Calculated properties

Within r2SCAN, Ni2HfSb (P63/mmc) is found to have a bulk modulus of 165 GPa. Within r²SCANh, Y₁₆Zn₇CrS₃₂ (yttrium zinc chromium sulfide) (P-43m, cubic) is found to have a formation energy of -1.98 eV/atom. Within a search for hops corrected in HSE06 (with a learned potential, which alone relaxed some or all structures), ZnMnO₃ (zinc manganese oxide) (R-3, rhombohedral) (ion: O, by: vacancy, directions: 3) is found to have a migration barrier for O by vacancies in all three directions, by HSE06 of 2.26 eV. Within r2SCAN, Zr2ReFe3 (R-3m) is found to have a volume of 15.5 Å³/atom. Within r2SCAN, Li₃Nb₆O₁₁ (lithium niobium oxide) (P-3m1, trigonal) (remark: the magnetic order is undecided) is found to have a magnetic moment of 0.15 μB/atom. Within r2SCAN, cubic ZrOS is found to have a density of 4.94 g/cm³, an energy above competing phases of -30 meV/atom and a cohesive energy of 6.63 eV/atom. Experiment gives ZrOS (P213) a density of 4.87 g/cm³ (cubic). Hf₄C₃ (hafnium carbide) (R-3m, rhombohedral) was studied in PBEsol, where its volume equals 13.9 Å³/atom. Within r2SCAN, Rb₂Sn₃O₇ (rubidium tin oxide) (Pnma, orthorhombic) is found to have a depth of the self-trapped hole's level of 1.18 eV, a hole self-trapping energy of 0.27 eV and a depth of the level of a hole self-trapped on O of 1.18 eV.